Calculated properties

ScGaTe2 (R-3m) was studied in r2SCAN+rVV10, where its Sc–Te nearest-neighbor distance equals 2.94 Å and its Ga–Te nearest-neighbor distance equals 3.12 Å.

CrRe$_{2}$O$_{8}$ (C2/m, monoclinic) was studied in r2SCAN+U+rVV10, where its Re–O nearest-neighbor distance equals 1.73 Å and its Cr–O nearest-neighbor distance equals 1.99 Å.

Ti$_{4}$CN$_{2}$ (Cmcm, orthorhombic) was studied in DFT-r2SCAN, where its Ti–N nearest-neighbor distance equals 2.04 Å and its Ti–C nearest-neighbor distance equals 2.12 Å.

Within r2SCAN+rVV10, KPa$_{2}$S$_{5}$ (Immm, orthorhombic) is found to have a Pa–S nearest-neighbor distance of 2.62 Å and a K–S nearest-neighbor distance of 3.41 Å.

BaCu4SbAs2 (P4/mmm) was studied in DFT-r2SCAN, where its Cu–As nearest-neighbor distance equals 2.40 Å, its Cu–Sb nearest-neighbor distance equals 2.65 Å and its Ba–As nearest-neighbor distance equals 3.44 Å.

Within r2SCAN+rVV10, K$_{2}$UTiTe$_{4}$ (P2/m, monoclinic) is found to have a Ti–Te nearest-neighbor distance of 2.94 Å, a U–Te nearest-neighbor distance of 3.07 Å and a K–Te nearest-neighbor distance of 3.39 Å.

Within r2SCAN+rVV10, C26H24CuF2N4O8 (P-1) is found to have a H–O nearest-neighbor distance of 0.98 Å, a N–H nearest-neighbor distance of 1.01 Å, a H–C nearest-neighbor distance of 1.08 Å, a C–O nearest-neighbor distance of 1.24 Å, a N–C nearest-neighbor distance of 1.33 Å and a C–F nearest-neighbor distance of 1.35 Å.

Within DFT-r2SCAN, TaZn$_{2}$In (P4/mmm, tetragonal) is found to have a Ta–Zn nearest-neighbor distance of 2.85 Å and a Zn–In nearest-neighbor distance of 2.85 Å.

Within DFT-r2SCAN, La$_{6}$RhAg$_{5}$ (Cmmm, orthorhombic) is found to have a La–Rh nearest-neighbor distance of 3.09 Å and a La–Ag nearest-neighbor distance of 3.16 Å.

La$_{3}$Pd$_{2}$ZnIn$_{3}$ (P$\bar{6}$2m, hexagonal) was studied in DFT-r2SCAN, where its Zn–In nearest-neighbor distance equals 2.83 Å, its Pd–In nearest-neighbor distance equals 2.99 Å and its La–Pd nearest-neighbor distance equals 3.14 Å.

AgNiS$_{2}$ (R$\bar{3}$m, rhombohedral) was studied in DFT-r2SCAN, where its Ni–S nearest-neighbor distance equals 2.30 Å and its Ag–S nearest-neighbor distance equals 2.37 Å.

Ta$_{4}$Rh$_{5}$In (P4/mmm, tetragonal) was studied in DFT-r2SCAN, where its Ta–Rh nearest-neighbor distance equals 2.74 Å and its Rh–In nearest-neighbor distance equals 2.82 Å.